TlNa4Cl5 [Immm]; DFT (r2SCAN); calculated lowest direct bandgap: 3.464 eV
ε-TeI4; HSEsol (remark: doubtful: the step to a band edge, which was taken from another method's bands, may not hold here); calculated lowest direct bandgap: 2.512 eV
NaAgF2 [Pmma]; hybrid DFT (HSE06); calculated lowest direct bandgap: 2.612 eV
CdAl4SbAs3Se [Pm], +2.25% (100) biaxial strain; mBEEF; calculated lowest direct bandgap: 1.320 eV
HfSn2TiS8 [C2/m]; hybrid DFT (HSE06); calculated lowest direct bandgap: 0.998 eV
Pb2HfSnO6 [Fm-3m]; hybrid DFT (HSE06); calculated lowest direct bandgap: 3.709 eV; orientationally averaged effective hole mass (harmonic average): 0.541 mₑ
CdZn4Se3Te2 [Cm], +1.6% biaxial strain in the (001) plane, other dimensions held; hybrid DFT (HSE06); calculated lowest direct bandgap: 1.565 eV; E_strain: 4.898 meV/atom; avg. in-plane stress (+ = tension): 1.789 GPa
PbF2 [P4/nmm]; WC; calculated lowest direct bandgap: 3.922 eV [measured: PbF2 (cubic, Fm-3m): band gap 5.0 eV]
WO3 [P6_322]; TASK; calculated lowest direct bandgap: 2.056 eV [measured: WO3 (P21/c): smallest direct gap 3.5 eV (direct optical gap, photoelectrochemical)]
SrCaS2O8 [R-3]; TASK; calculated lowest direct bandgap: 9.033 eV
RhBiTe [P2_13], pressure: 3 GPa; HSEsol; calculated lowest direct bandgap: 0.657 eV
C30H10F6N2O4S2 [P21/c], at 2 GPa; rVV10; calculated lowest direct bandgap: 0.583 eV
Pb4H6Cl10Si4 [P-1], pressure: 4.5 GPa; DFT (LDA); calculated lowest direct bandgap: 1.500 eV
C4H8N10O8 [P-1], +3% (001) biaxial strain; r2SCAN+D3(BJ); calculated lowest direct bandgap: 2.947 eV
ZrSiS4 [I41/a]; r2SCAN0; calculated lowest direct bandgap: 2.829 eV
ilmenite-type ZnSiO3, +3.6% axial strain in the [0001] direction; hybrid DFT (HSE06); calculated lowest direct bandgap: 5.663 eV; E_strain: 9.707 meV/atom; uniaxial stress (tension positive): 9.359 GPa
MgAg2TiSe4 [I-4]; HSE12s; calculated lowest direct bandgap: 2.568 eV; orientationally averaged effective hole mass (harmonic average): 1.001 mₑ; Hill-averaged shear modulus G_H: 12.05 GPa; E_Hill: 33.37 GPa; single-crystal elastic constant C11: 61.06 GPa; single-crystal elastic constant C12: 41.97 GPa
KBiTi2O6 [R3]; hybrid DFT (HSE06); calculated lowest direct bandgap: 4.174 eV; median photon energy hν for optical transitions: 7.625 eV [measured: K0.5Bi0.5TiO3 (alloy, P4mm): optical gap 3.01 eV (ceramic, direct-gap Tauc plot, UV-visible Tauc plot)]
AlB2N2P [P3m1]; DFT (LDA); calculated lowest direct bandgap: 1.032 eV
Cs2RbScF6 [Fm-3m]; DFT (r2SCAN); calculated lowest direct bandgap: 7.611 eV
HfV2WO10 [P4]; mTASK (remark: doubtful: the cell's symmetry or starting geometry may have kept it from a lower structure); calculated lowest direct bandgap: 1.631 eV
C14H8Se2 [P2_1/c], pressure: 6 GPa; GW (G0W0@PBE); calculated lowest direct bandgap: 3.492 eV
BaMg2Si2O7 [C2/c], +4.5% equibiaxial strain in (001), other strain components zero; r2SCAN+SOC; calculated lowest direct bandgap: 4.923 eV
Cs3Rb2CuSbP [R3m]; GW (G0W0@HSE06); calculated lowest direct bandgap: 2.344 eV
C12H10I2ZnN2O4 [P-1]; DD-RSH-CAM; calculated lowest direct bandgap: 4.136 eV
Gd2S3-type Y2O3 [Pnma], -2% uniaxial strain along [010]; hybrid DFT (HSE06); calculated lowest direct bandgap: 4.307 eV; E_strain: 5.290 meV/atom; uniaxial stress (tension positive): -6.510 GPa [measured: unstrained Y2O3 (Ia-3): band gap 5.5 eV]
CaUO4 [R-3m]; hybrid DFT (HSE06); calculated lowest direct bandgap: 4.190 eV
C10H10Br2CdN6O2 [P-1], in the unit cell of C10H10Cl2CdN6O2; HSE06+D3(BJ); calculated lowest direct bandgap: 3.240 eV
ZnAl4Sb4Te [R3m]; r2SCANh; calculated lowest direct bandgap: 1.999 eV
AlB4N5 [I-4]; DFT-PBEsol; calculated lowest direct bandgap: 4.549 eV
Ba4Ta2O9 [P6_3/m], [1-100] axis strained by +2.4%, remaining dimensions unchanged; TASK; calculated lowest direct bandgap: 5.442 eV
GeI3 [R-3], pressure: 2 GPa; MN12-L; calculated lowest direct bandgap: 2.142 eV